Computed values

| crystal | space group | case | functional | remark | result |
|---|---|---|---|---|---|
| diamond cubic Si | - | pair made of a Si interstitial and a substitutional Ge impurity, total spin moment of 1 μB in the +1 charge state and 0 μB in the 0 charge state, with a metastable structure in the 0 charge state | r²SCAN | one charge is never the lowest (negative U); it has rearranged away from the named sites; the carrier changes its orbital on the way; one vibration describes it poorly; such barriers missed their lab check, and real ones can be far lower | Marcus capture barrier (electron capture at charge +1) 0.00 eV; Marcus capture barrier (hole capture at charge 0) 0.04 eV |
| indium substituting for silicon near the interface of amorphous SiO2 on amorphous InGaZnO4 | - | 2.1 Å from interface 2 in a-SiO2, coordinated by 4 O | HISS | one site in one model; includes a wider rearrangement of the stack; involves a charge at which the stack's own anions bond to each other; not converged with the cell's size; the same calculation in HSE06 missed its lab check | transition level above valence band of amorphous InGaZnO4 (+1/-1) 1.65 eV |
| single Ag adatom on a WS2 monolayer | - | - | r²SCAN+rVV10 | - | distance to the nearest S atom (at its lowest site) 2.77 Å; height above the clean surface's outermost atom (at its lowest site) 2.10 Å; Bader charge (at its lowest site) 0.20 e; magnitude of its Hirshfeld spin moment (at its lowest site) 0.53 μB |
| the third intermediate in the aqueous cleavage of the Ge-O bond of Ge(OH)-OGeOH (a cluster model of GeO) by HF with H3O⁺ | - | 3 further explicit waters, etchant at 1 mol/L, its parts already together, associative path; at this point: adduct | B3LYP-D4/C-PCM | - | Ge-O distance (bond to the leaving group) 2.007 Å; Ge-F distance (new bond) 1.860 Å; angle between the new bond and the bond to the leaving group 91 degrees |
| the reaction NiCl2* → NiCl* + Cl* on Ni-terminated δ-Ni2Si(100) (axes b < a < c) precovered with 13.4 Si per nm² | - | 1.05 nm² cell | optB88-vdW//rev-vdW-DF2 | this method puts whole depositions too far uphill; the surface itself rearranges; it may split as it lands | reaction energy (each species adsorbed separately) -0.60 eV |
| a parallel bilayer of MgBr2 on HfSe2 in AbC AbC stacking | - | sites lettered from the bottom, anions in capitals, strained to a common lattice | optB86b-vdW | not checked against measurements; sensitive to the choice of valence shells | interlayer spacing between the facing atomic planes 3.181 Å |
| InP | F-43m, No. 216 | V_In at the P core of the 90° Shockley partial dislocation, Burgers vector 1/6⟨112⟩, line along ⟨110⟩, glide plane (111), core structure: glide set, with the double-period reconstruction, one defect per 16.7 Å of line | HSE06 on r²SCAN geometries | the same calculation in r2SCAN missed its lab check in Si; includes the potential of a charged line, which depends on the cell; a neighbour fills the vacancy at the core or in the bulk | binding energy to the dislocation (positive if they attract, Fermi level 0.55 eV above the valence band) 1.10 eV; binding energy to the dislocation (positive if they attract, Fermi level 1.35 eV above the valence band) 1.94 eV |
| ligand redistribution TaHCl4(g) + SiH4(g) → TaH2Cl3(g) + SiH3Cl(g) | - | - | transition-state theory with Eckart tunneling on CCSD(T)//ωB97X-D3(BJ) | not checked against measurements; its basis overbinds saddles with such heavy atoms, so the barrier is probably too low | log10 of the rate constant in cm³ molecule⁻¹ s⁻¹ (100 °C, high-pressure limit) -26.2; log10 of the rate constant in cm³ molecule⁻¹ s⁻¹ (200 °C, high-pressure limit) -23.5; log10 of the rate constant in cm³ molecule⁻¹ s⁻¹ (300 °C, high-pressure limit) -21.7; log10 of the rate constant in cm³ molecule⁻¹ s⁻¹ (400 °C, high-pressure limit) -20.5 |
| C diffusion along the coincidence interface of Cu(111) with bcc Ta(110) | - | domain matching at 14:10 surface unit cells, 10.2° twist, Ta carrying strains of 3.1% and -2.7% | GGA-PBEsol | the same calculation in r2SCAN missed its lab check; an idealized interface; may depend on the cell's width; the defect probably lies lower away from the interface | segregation energy from its most stable site in bulk Cu (negative if bound) -3.23 eV |
| amorphous ZrSiO4 | - | one Ne atom, at one cell's bottleneck, in a ring of 2 Zr, 3 Si and 5 O atoms, centred 1.86 Å from the nearest atom of the undisturbed glass, closest contact Ne to O 2.29 Å, at the transition state | r²SCAN+rVV10 | a learned potential made the glass | harmonic wavenumber of the guest with the glass held still (highest mode) 370 cm-1; harmonic wavenumber of the guest with the glass held still (2nd highest mode) 240 cm-1 |
| monoclinic HfO2(001) slab confined between the (001) faces of two TaN electrodes | - | added Al atom (bonded to 1 O at 1.81 Å and 3 N at 1.84 to 1.93 Å; 0.3 Å outside the electrode's outer plane) at Al on Ta's site (0.3 Å outside the electrode's outer plane) in a stack | PBEsol ΔSCF on r²SCAN geometries | atoms' shifts narrowly missed their lab check; one small model of the interface; the stack has a lower, rebuilt form; includes a wider rearrangement of the stack; the oxide's binding energies are probably too high | core-level Al 2p binding energy (from the Fermi level, calibrated to one measured line) 74.21 eV |
| HfZrO4 | Pc, No. 7 | pair made of Sc at the Hf position and Sc at the Hf position, polar orthorhombic phase, Hf and Zr in alternate (001) planes, charge -1, spin 1/2, about C1 symmetry, nucleus: O with 1 Hf at 2.02 Å, 1 Zr at 2.12 Å and 1 Sc at 2.16 Å, 2.68 Å from the atom with the most spin | r²SCAN on HSE06 geometries | this charge is never the stable one; in a test radical the isotropic part was over 25% off the all-electron value | isotropic ¹⁷O hyperfine coupling a -9.73 MHz; axial ¹⁷O hyperfine coupling b (A∥ = a + 2b) -10.1 MHz |
| hexagonal La2O3 | - | pair made of H in an interstitial position and Hf at the La position, charge 0, at a 4-fold site of O, Cs symmetry, local vibrational mode: the 4th highest of 5, mostly of atoms other than the defect's H | r²SCAN | its lab check passed, but had no case like this | harmonic wavenumber 618 cm-1 |
| HF-adsorbed fluorinated m-HfO2(-111) (rearranged, with surface F, 3.1 HF/nm²) | - | removal of one surface atom as HfF4(g), 1.31 nm² surface cell | RPBE//r²SCAN+rVV10 | not checked against measurements; a rebuilt layer, which a real surface needn't reach; an upper bound | removal energy (at the easiest site found, with any ligands taken from the surface) 0.78 eV |
| inward hopping of O at the Rh (111) facet | - | weakest-bound atom of a 14.2 atoms/nm² O adlayer (8 per supercell), from its preferred adsorption site to its preferred subsurface site in the top 2.15 Å, others still adsorbed | r²SCAN+rVV10 + harmonic transition-state theory on rescaled rev-vdW-DF2 geometries and vibrations | not checked against measurements; the slab may have a lower magnetic state; the saddle leads to a state with a displaced host atom | log10 of the rate constant in s⁻¹ (200 °C) -15.7; log10 of the rate constant in s⁻¹ (300 °C) -10.6; log10 of the rate constant in s⁻¹ (400 °C) -7.1 |
| inward migration of F at the PtSi(011) surface with Si termination | - | axes b < a < c, the most weakly bound atom of an adsorbed layer of 10.1 F atoms/nm² (8 per cell), with the others left on the surface, from its most stable site on the surface to that up to 2.37 Å deep | RPBE on rescaled rev-vdW-DF2 geometries | not checked against measurements; the layer reconstructs the surface, and other reconstructions may be lower; metastable, as a structure with a displaced host atom lies lower; the saddle leads to a state with a displaced host atom; the saddle leads to a state with another adatom moved | overall barrier (without zero-point energy) 3.27 eV |
| amorphous Al2O3 with 7.2 OH per nm² | - | C atom (in a molecule with no bond to the surface; bonded to H, 2 C and Ru; C-C 1.43 to 1.51 Å, C-Ru 2.24 Å; one of 2 alike) of intact adsorbed tricarbonyl(1,3-cyclohexadiene)ruthenium, coverage 0.90 per nm² | PBEsol ΔSCF on r²SCAN+rVV10 geometries | not checked against measurements; one small patch, and a learned potential made the glass; the surface is metastable, as it has a lower form | core-level C 1s binding-energy shift (relative to C bonded to H, 2 C and Ru in gaseous Ru(chd)(CO)3, C-C 1.43 to 1.51 Å, C-Ru 2.22 Å) -0.32 eV |
| step N2H4* + F* → NH2NH* + HF* on Ru(0001) with a preadsorbed F coverage of 11.8 nm⁻² | - | surface cell area 1.02 nm² | RPBE//rev-vdW-DF2 | it binds differently on the clean surface | energy of the transition state less that on the clean surface, both relative to the gas 0.97 eV |
| amorphous InGaO_x (In/Ga = 1/5) | - | O atom (bonded to 3 Ga at 1.83 to 2.00 Å), defect-free, melt-quenched sample 7 | LAK on r²SCAN geometries | such values missed their lab check; a learned potential made the glass | quadrupole coupling C_Q of ¹⁷O 4.42 MHz |
| ZrC | Fm-3m, No. 225 | Sn dissolved, Δμi ≤ 0 and vacancy E_f ≥ 0 as the only bounds on the rich limits, no limits from other compounds | optB86b-vdW on r²SCAN geometries | not checked against measurements | equilibrium activation energy of diffusion as an interstitial, from its most stable site (Zr-rich) 7.74 eV; equilibrium activation energy of diffusion as an interstitial, from its most stable site (C-rich) 8.29 eV |
| wurtzite GaN | P63mc | Be on Ga's site next to a vacancy of N, net spin 1 μB at charge +1 and 0 μB at charge 0 | DD-r²SCAN | one charge is never the lowest (negative U); such barriers missed their lab check, and real ones can be far lower | classical capture barrier from the configuration-coordinate curves (electron capture at charge +1) 0.63 eV; Marcus capture barrier (electron capture at charge +1) 0.63 eV; Marcus capture barrier (hole capture at charge 0) 0.01 eV |
| hafnon (HfSiO4) | - | pair made of Ti at the Hf position and P at the Si position, charge -3, C1 symmetry, atom: the defect's P, with 3 O and 1 Si as neighbours | r²SCAN | - | single-atom (Einstein) wavenumber (stiffest axis, with all other atoms held) 657 cm-1; single-atom (Einstein) wavenumber (middle axis, with all other atoms held) 646 cm-1; single-atom (Einstein) wavenumber (softest axis, with all other atoms held) 555 cm-1 |
| 4H-SiC | P63mc, No. 186 | Ca at the Si position, 4H polytype, charge +1, spin 3/2, on the quasi-cubic site of Si, about Cs symmetry, nucleus: C with 4 Si at 1.86 to 1.90 Å, 5.54 Å from the atom with the most spin, mean of 2 alike | HSE | a state with opposed spins is lower; the ground state is unsure | isotropic ¹³C hyperfine coupling a 3.05 MHz; axial ¹³C hyperfine coupling b (A∥ = a + 2b) 2.45 MHz; net spin on the atom (in its Voronoi cell) 0.061 electrons; net s spin on the atom (in its PAW sphere) 0.003 electrons; net p spin on the atom (in its PAW sphere) 0.039 electrons |
| hydroxylated m-ZrO2(001) surface at a bridging OH coverage of 7.5 nm⁻² | - | band of the bend of OH bonded to two Zr (the highest in wavenumber of 4 such; one mode per cell) at the reacting site after the step O-H* + MoO2Cl2 → O-MoO2Cl* + HCl, cell area 1.1 nm² | rev-vdW-DF2 | not checked against measurements; the product may have lower forms | infrared intensity (per cell, field normal to the surface) 0.3 km/mol |
| NbAl3 | I4/mmm, No. 139 | Cl in an interstitial position, energetically most favorable site, Cl supplied by HCl precursor, H2 given off | RPBE on rescaled r²SCAN geometries | not checked against measurements | solution energy (without zero-point energy) 6.06 eV; solution energy (with zero-point energy from r2SCAN) 6.07 eV |
| the reaction SiHCl3* → SiHCl2* + Cl* on Si-terminated Mo3Si(110) precovered with 3.7 N(CH3)2 per nm² | - | 1.35 nm² cell | harmonic transition-state theory on optB88-vdW//rev-vdW-DF2 | the same calculation in rev-vdW-DF2 missed its lab check on clean surfaces' barriers; the barrier may be too high, as the path starts above the reactants' lowest state; the search may have missed a lower arrangement of the layer; a lower path may have been missed; DFT didn't follow the whole path | log10 of the forward rate constant in s⁻¹ (200 °C) -0.8; log10 of the forward rate constant in s⁻¹ (300 °C) 1.3; log10 of the forward rate constant in s⁻¹ (400 °C) 2.8; log10 of the reaction probability per collision from the gas (300 °C, if the layer doesn't block it) -10.8 |
| amorphous SiO2 with 4.1 OH per nm² | - | band of the Si-O stretch of OH bonded to Si (the lower in wavenumber of 2 such; one mode per cell) at the reacting site after the step O-H* + SiMe2(NMe2)2 → O-SiMe(NMe2)2* + CH4, 1.5 nm² cell | rev-vdW-DF2 | such values missed their lab check in r2SCAN+rVV10; one small patch, and a learned potential made the glass; the product may have lower forms | harmonic wavenumber 902 cm-1 |
| a 2-atom Nb cluster on bare rutile TiO2(110) | - | lowest form found, unreacted with the surface | rev-vdW-DF2 | the same calculation in r2SCAN+rVV10 missed its lab check; rests on an intact structure that is metastable against reacting with the surface; its magnetic state differs between methods; depends on the slab's thickness | energy per atom relative to the bulk metal 1.69 eV |
| amorphous In2O3 | - | random O atom, defects: none | r²SCAN with a full core hole | such values missed their lab check; a learned potential made the glass | centroid of the O K-edge absorption (over 528 to 548 eV, with 1 eV broadening, calibrated to ZnO's measured peak, mean over 56 sites) 538.23 eV; centroid of the O K-edge absorption (over 528 to 548 eV, with 1 eV broadening, calibrated to ZnO's measured peak, lowest of 56 sites) 537.64 eV; centroid of the O K-edge absorption (over 528 to 548 eV, with 1 eV broadening, calibrated to ZnO's measured peak, highest of 56 sites) 538.65 eV; scatter (1σ) of the centroid of the O K-edge absorption (over 56 sites) 0.24 eV; centroid of the O K-edge absorption (over 528 to 548 eV, with 1 eV broadening, calibrated to ZnO's measured peak, mean over the 19 sites where it's bonded to 3 In) 538.24 eV; centroid of the O K-edge absorption (over 528 to 548 eV, with 1 eV broadening, calibrated to ZnO's measured peak, mean over the 37 sites where it's bonded to 4 In) 538.22 eV |
| diffusion of the Mo vacancy along the (112)[1-10] symmetric tilt grain boundary in C11b MoSi2 | - | - | GGA-PBEsol | not checked against measurements | segregation energy from the same defect in bulk MoSi2 (negative if bound) -1.01 eV |
| zinc-blende ZnSe | - | Ag at the Zn position, spin magnetic moments of 1 and 0 μB in charge states 0 and -1, respectively | HISS | such barriers missed their lab check, and real ones can be far lower | Marcus capture barrier (hole capture at charge -1) 0.08 eV |
| beta-Si3N4 | - | Pd at the Si position, charge -1, spin 3/2, about Cs symmetry, nucleus: Si with 4 N at 1.68 to 1.74 Å, 3.09 Å from the atom with the most spin | DD-PBE0 on HSE06 geometries | the ground state is unsure | net spin on the atom (in its Voronoi cell) 0.014 electrons |